orthorhombic HfTi₂N₄ (Pnma, no. 62), neutral missing N atom, N-rich
functional: DFT (r2SCAN)
E_form: 0.65 eV

orthorhombic Lu₂NiIn₂Sn₄ (Cmmm, no. 65), face: (0 1 0)
functional: DFT (r2SCAN)
surface energy of the most stable (010) termination: 0.59 J/m²

In5P3Te3 (Pmm2), (132) surface
functional: r2SCAN+rVV10
surface energy per unit area: 0.63 J/m²

langasite-type La₃Zn₃Ge₂SbO₁₄
functional: an estimate of Ce³⁺'s light (r2SCAN+U ΔSCF and a learned potential's force constants, scaled to measurement)
est. Ce(III) 5d-to-4f transition energy in emission: 2.89 eV

beta-InSe (P63/mmc), interstitial Se
functional: the study of a defect in DD-RSH-CAM (with r2SCAN+rVV10's lattice and size correction)
E_C − E_D (DD-RSH-CAM): 1.48 eV
DD-RSH-CAM energy separation between the deepest defect level and the nearer of the VBM and CBM: 0.07 eV

rhombohedral Ba₃Sc(BO₃)₃ (R-3, no. 148)
functional: DFT (r2SCAN)
heat of formation: -3.15 eV per atom

cubic SnS₂ (tin disulfide) (Fd-3m, no. 227)
functional: r2SCANh
computed min. direct gap: 2.22 eV
computed E_g (with SOC): 2.13 eV
density: 4.30 g cm⁻³
energy relative to the most stable decomposition products: -82 meV per atom
lab value: SnS2 (CdI2 type (C6), P-3m1): smallest direct gap = 2.88 eV (direct transition, optical absorption); SnS2 (CdI2 type, P-3m1): band gap = 2.22 eV (single crystal, 300 K, indirect, allowed transitions, optical absorption); SnS2 (α): density = 4.5 g/cm³

orthorhombic YNiCu(111) surface (Pmma, no. 51), no spin
functional: DFT (r2SCAN)
surface energy per unit area: 1.26 J/m²

orthorhombic LiMnVO₄(021) surface (Cmcm, no. 63)
functional: r2SCAN+U
surface energy per unit area: 0.74 J/m²

tetragonal Ta₄Fe₄Si₇(310) surface (I4/mmm, no. 139)
functional: DFT (r2SCAN)
surface energy per unit area: 2.40 J/m²

rhombohedral InAsO₃ (R3m, no. 160)
functional: HSE06+D3
magnetic moment: 0.00 Bohr magnetons per atom

hexagonal Ti₂ZnN(0001) surface (P6₃/mmc, no. 194)
functional: DFT (r2SCAN)
surface energy per unit area: 1.97 J/m²

Mg3ZnTe4 (P-43m)
functional: r2SCAN+rVV10
elongation of the crystal's equilibrium form: 1
equilibrium crystal shape (ECS) flatness: 1
fractional area of the dominant set of symmetry-equivalent faces on the Wulff polyhedron: 100 %
area-weighted mean surface energy from the Wulff construction: 0.455 J/m²
formation energy of a 5 nm nanoparticle: -0.770 eV per atom
Wulff crystal sphericity: 0.91

monoclinic Pb₅Hf₃Ti₂O₁₅ (Cm, no. 8)
functional: DFT (r2SCAN)
atomic volume: 13.7 Å^3/atom

trigonal CaCu₂S₂ (P-3m1, no. 164)
functional: r2SCANh
heat of formation: -1.16 eV per atom

tetragonal Sr₂MgTeO₆
functional: r2SCAN+U+rVV10
atomic volume: 12.3 Å^3/atom